Simulation summary

With r2SCAN+rVV10, we obtain for GeI2SmY [P3m1, no. 156] an effective mass of conduction electrons within the a–b plane of 0.24 m_0 and an electron effective mass along [001] of 1.3 m_0.

With r²SCAN, we obtain for HgP2 [P21/c, no. 14] a hydrostatic pressure coefficient of the energy gap of 45.3 meV/GPa, a calculated ∂Eg/∂(ln V) of -2.74 eV, a calculated logarithmic volume derivative of the minimum direct bandgap of -1.67 eV and a K of 60.5 GPa.

Calculations on BaNd2Mo4O16 [C2/c] with r²SCAN yield an electron effective mass of 13.00 m_0.

With r2SCAN+rVV10, we obtain for BiSc3Te2 [I4/mmm, no. 139] a modulus of elasticity in shear of 36.9 GPa, a Young's modulus of elasticity of 93.7 GPa, a lateral contraction ratio ν of 0.27, a ρ_calc of 6.45 g/cc, a K of 67.9 GPa and a universal anisotropic index of 1.8.